optB88-vdW//rev-vdW-DF2 gives the decomposition of SiH3CH3* to CH3* + SiH3* on the Si-terminated (10-11) facet of hexagonal-phase MoSi2 (remark: not checked against measurements) a reaction energy for separately adsorbed reactants and products of -0.57 eV. r2SCAN+rVV10//rev-vdW-DF2 predicts that the reaction AlCpI* → AlI* + (Cp)* on Al/Cu-terminated θ-CuAl2(101) (remark: this method puts whole depositions too far uphill) has a reaction energy for separately adsorbed reactants and products of -0.07 eV. rev-vdW-DF2 predicts that the reaction cyclo[C(CH3)CCCHCH(O)]* + O* → cyclo[C(CH2)CCCHCH(O)]* + OH* on Ir(100) (remark: not checked against measurements) has a reaction energy for separately adsorbed reactants and products of -0.08 eV. optB88-vdW//rev-vdW-DF2 predicts that the surface reaction SiH2I2_ad → SiHI2_ad + H_ad on Si-terminated Mo3Si(110) in the presence of 8.9 coadsorbed Cl per nm² (supercell area of 1.35 nm²) (remark: not checked against measurements; it may split as it lands; the surface itself rearranges) has a reaction energy for separately adsorbed reactants and products of 0.90 eV. optB88-vdW//rev-vdW-DF2 predicts that loss of a C atom from CNH2* to the Al/Ru-terminated RuAl(110) surface, leaving NH2* + C* (remark: not checked against measurements) has a reaction energy for separately adsorbed reactants and products of 0.06 eV. optB88-vdW//rev-vdW-DF2 predicts that the elementary step SiH3CH3* → SiH2CH3* + H* on the Co/Si-terminated CoSi(100) surface precovered by 2.6 acac nm⁻² (1.56 nm² cell, acac: acetylacetonate) (remark: not checked against measurements) has a reaction energy for separately adsorbed reactants and products of 0.33 eV. RPBE//rev-vdW-DF2 predicts that the reaction ZrCp2Cl* + AlH3Cl* → ZrHCp2Cl* + AlH2Cl* on Al-terminated D023-ZrAl3(110) (remark: this method puts whole depositions too far uphill) has a reaction energy for separately adsorbed reactants and products of -0.61 eV. RPBE//rev-vdW-DF2 predicts that NH2NH* → NH2* + NH* on Pt(111) (remark: not checked against measurements) has a reaction energy for separately adsorbed reactants and products of -0.72 eV. optB88-vdW//rev-vdW-DF2 predicts that the reaction Ti(CH3CH(CH3)O)4* → Ti(CH3CH(CH3)O)3* + CH3CH(CH3)O* on Si-terminated C54-TiSi2(111) (remark: this method puts whole depositions too far uphill) has a reaction energy for separately adsorbed reactants and products of 0.05 eV. optB88-vdW//rev-vdW-DF2 predicts that the loss of one O atom from adsorbed HCOOH to the Mo(110) surface, leaving CHOH* and O*, at an iodine precoverage of 5.3 atoms per nm² (supercell area of 1.12 nm²) (remark: not checked against measurements) has a reaction energy for separately adsorbed reactants and products of -0.97 eV. RPBE//rev-vdW-DF2 gives the elementary step Co(Me-amd)(ads) → Co(ads) + Me-amd(ads) on Co/Si-terminated CoSi2(110) (Me-amd: N,N'-dimethylacetamidinate) (remark: this method puts whole depositions too far uphill) a reaction energy for separately adsorbed reactants and products of -0.55 eV. RPBE//r2SCAN+rVV10 gives the reaction Br* + H* → HBr(g) (recombinative desorption) at the two atoms of one dimer (Ge-Br and Sn-H) on Ge(001)-(2×1):H surface, apart from the reacting sites (2.56 nm² supercell) (remark: not checked against measurements) an energy change of reaction, final state = separated products of 1.20 eV, a reaction energy with products still adsorbed of 1.22 eV and a desorption energy of the gas-phase product of -0.02 eV. RPBE//rev-vdW-DF2 predicts that the reaction Hf(MeCp)(NH3)* → Hf(NH3)* + (MeCp)* on Hf/N-terminated HfN(100) (remark: this method puts whole depositions too far uphill) has a reaction energy for separately adsorbed reactants and products of 0.97 eV. optB88-vdW//rev-vdW-DF2 predicts that the reaction AlH(acac)* → Al(acac)* + H* on Al-terminated Ni2Al3(10-11) (acac: acetylacetonate) (remark: this method puts whole depositions too far uphill) has a reaction energy for separately adsorbed reactants and products of 0.28 eV. rev-vdW-DF2//r2SCAN+rVV10 predicts that the etch step (*Ge)GeH2F → *GeF + GeH2(g) (GeH2 leaving) on Ge(111), with one H on each top Ge atom (1.25 nm² cell) (remark: r2SCAN+rVV10 missed its lab check on desorption) has a ΔE for the reaction giving separated products of 2.17 eV. HSE06-D3(BJ)//r2SCAN+rVV10 predicts that the reaction O-H* + ZrI4 → O-ZrI3* + HI (first ligand exchange) on hydroxylated m-HfO2(-111) surface with 2.3 nm⁻² terminal and 2.3 nm⁻² bridging OH (cell area 1.31 nm²) (remark: not checked against measurements; other bonds change too) has a final-state energy with the by-product desorbed, referenced to the isolated reactants of -2.29 eV, an energy of reaction with all products still adsorbed, relative to the isolated reactants of -3.16 eV and an E_des of the gas-phase product of 0.87 eV. RPBE//rev-vdW-DF2 gives the reaction CH3CH2CH2CH2* → CH3CH2CH2CH* + H* on Si-terminated HfSi(210) (axes b < c < a) (remark: not checked against measurements) a reaction energy for separately adsorbed reactants and products of -0.19 eV. r2SCAN+rVV10 gives the reaction O-H* + O-Ti(NMe2)3* → (O)2Ti(NMe2)2* + HNMe2 (later ligand exchange; following O-H* + Ti(NMe2)4 → O-Ti(NMe2)3* + HNMe2; the grafted Ti is bonded to two O and one OH of the surface) on amorphous Ta2O5 surface bearing 4.7 OH groups per nm² (1.27 nm² supercell) (remark: not checked against measurements; one patch of a glass that a learned potential made) an energy change of reaction, final state = separated products of -0.18 eV, a reaction energy with products still adsorbed of -0.43 eV and a desorption energy of the gas-phase product of 0.24 eV. r2SCAN+rVV10 predicts that the reaction Si-O + H2S → Si-SH + H-O of one molecule with one Si-O bond in carbon-bridged OSG (SiCOH) with bridging CH2:O = 1:3 (model Si32C16O48H32) (lowest among the bonds of this kind examined) (remark: this method missed its lab check on reaction energies; the glass is a bond-switching model) has an energy of reaction from the separated gas molecule and glass, negative when energetically favored of 0.33 eV. RPBE//r2SCAN+rVV10 predicts that the reaction SiCl3* → SiCl2* + Cl* (decomposition of an adsorbed fragment; the group's Cl moves to a surface Si atom that is two bonds from its site, and its Si atom bonds to a surface Ge atom that is two bonds from its site) at the two atoms of one dimer (Si-SiCl3 and Si-Cl) on otherwise adsorbate-free Si0.5Ge0.5(001) 2×1 surface, epitaxially strained to Si (−2.0%) (2.36 nm² supercell) (remark: not checked against measurements; a state with two lone dangling bonds may have a lower, spin-polarized form; one random arrangement of the alloy) has an energy of reaction of 0.30 eV. RPBE//rev-vdW-DF2 gives the reaction Al(N(CH3)2)2(EtCp)* → Al(N(CH3)2)2* + (EtCp)* on Al-terminated NiAl(100) (remark: this method puts whole depositions too far uphill; an adsorbate's ring lies on the surface, and has nearly left its metal) a reaction energy for separately adsorbed reactants and products of -0.92 eV. r2SCAN+rVV10//rev-vdW-DF2 gives the reaction P(CH3)3* → P(CH3)2* + CH3* on Al/Cu-terminated η2-CuAl(001) (axes b < c < a) (remark: not checked against measurements) a reaction energy for separately adsorbed reactants and products of -0.48 eV. HSE06-D3(BJ)//r2SCAN+rVV10 predicts that the reaction Zn(C2H5)2(g) → ZnC2H5* + C2H5* (dissociative adsorption; ZnC2H5 goes to the Ga rest atom and C2H5 to the Ga adatom) at an adatom and the nearest rest atom (bare Ga and bare Ga) on clean (2×2)-reconstructed GaN(0001) with gallium adatoms (1.05 nm² supercell) (remark: not checked against measurements; one fragment hasn't reached its own site; other bonds change too) has a reaction energy ΔE, separated reactants → product of -2.27 eV. rev-vdW-DF2//r2SCAN+rVV10 gives the etch step (*Si)2(*SiH)SiH + F2(g) → (*Si)2SiHF + *SiHF (F2 breaking the Si-Si dimer bond; biaxially strained by -2%) on dimerized Si(100)-(2×1) with one terminal Si-H bond per dimer atom (cell area 1.14 nm²) (remark: not checked against measurements; the molecule's second half may instead land elsewhere or escape) a ΔE (separated reactants → product) of -7.41 eV. rev-vdW-DF2//r2SCAN+rVV10 gives the ligand transfer F* + TiCl4 → Cl* + TiFCl3, which hands Cl to a top Al atom (originally bonded to 3 O and 3 F; already with 1 Cl in place of as many F) on (0001) surface of fluorinated α-Al2O3, 15.3 F atoms/nm² (1.37 nm² supercell) (remark: not checked against measurements; a surface atom is also pulled from its site) an energy of the adsorbed products relative to the separated reactants, before desorption of 1.42 eV. r2SCAN+rVV10 predicts that the reaction P-O + CH3OH → P-OCH3 + H-O of one molecule with one P-O bond in BPSG with an atomic ratio B:P:Si = 3:2:14 (modeled as Si28B6P4O75) (one typical site, d(P–O) = 1.59 Å, ∠P–O–Si = 129°, attacked P coordination 4 O, leaving O coordination 1 P + 1 Si) (remark: this method missed its lab check on reaction energies; the glass is a bond-switching model) has an energy of reaction from the separated gas molecule and glass, negative when energetically favored of -0.04 eV. RPBE//rev-vdW-DF2 gives the reaction Sc(cyclo[C(CH2)CHCHCHCH])* → Sc* + cyclo[C(CH2)CHCHCHCH]* on Sc/Si-terminated ScSi(010) (axes c < a < b) (remark: this method puts whole depositions too far uphill) a reaction energy for separately adsorbed reactants and products of 1.17 eV. r2SCAN+rVV10 predicts that the reaction Al-O + HCl → Al-Cl + H-O of one molecule with one Al-O bond in Al3O3N in non-crystalline form (arithmetic mean across 3 typical bonds) (remark: this method missed its lab check on reaction energies; a learned potential made the glass; the search is unsure in glasses with a metal; many such bonds gave no path; at some sites the attacked bond doesn't fully break) has an energy of reaction from the separated gas molecule and glass, negative when energetically favored of 2.52 eV. RPBE//r2SCAN+rVV10 gives the etch step *WBr4 + *Br → WBr5(g) (the W is an adatom, and takes Br from the terrace) on W(110) with 3.5 Br per nm² on its terrace (1.13 nm² cell) (remark: not checked against measurements; other bonds change too; the open-shell product is less sure) a ΔE_rxn including desorption of the products of 4.01 eV and a desorption energy of the volatile product of 3.40 eV. RPBE//r2SCAN+rVV10 gives the reaction C2H5* + H* → C2H6(g) (recombinative desorption) at the two atoms of one dimer (Ga-C2H5 and As-H) on otherwise clean GaAs(001)-c(4×4)α (for the centre dimer of a block in a cell of 1.28 nm²) (remark: not checked against measurements; the surface rearranged as it relaxed) an energy change of reaction, final state = separated products of -0.76 eV, a reaction energy with products still adsorbed of -0.61 eV and a desorption energy of the gas-phase product of -0.15 eV. HSE06-D3(BJ)//r2SCAN+rVV10 gives the etch step (*O)SiF3 + HF(g) → *OH + SiF4(g) (HF breaking the last Si-O back bond, with a neighbouring group of the surface as the proton's relay; once the site has reacted with 2 HF; the site also has a dative bond to *NH2) on a-Si2N2O slab carrying 1.7 NH2, 3.4 OH and 3.4 NH per nm² of surface (at the Si (initially F 1.64/1.64/1.67 Å, N 1.74 Å, O 1.77 Å) where the 1.77 Å bond breaks, 1.18 nm² cell area) (remark: not checked against measurements; its edge-sharing tetrahedra may be unusually reactive; one patch of a glass that a learned potential made; one site of one small amorphous model; other bonds change too; the reference surface relaxed to a lower form; the surface is metastable, as it has a lower form) a ΣE(isolated products) − ΣE(isolated reactants) of -0.16 eV and a reaction energy ΔEr (free reactants to adsorbed products, desorption excluded) of -0.44 eV. RPBE//r2SCAN+rVV10 gives the ligand transfer F* + AlCl(CH3)2 → CH3* + AlFCl(CH3), which hands CH3 to the added Zn atom (originally bonded to 5 F) on (110) surface of ZnF2 with one extra ZnF2 unit (1.65 nm² supercell) (remark: not checked against measurements; a surface atom is also pulled from its site) a reaction energy from the strongest-bound state located to the separated products of 1.22 eV.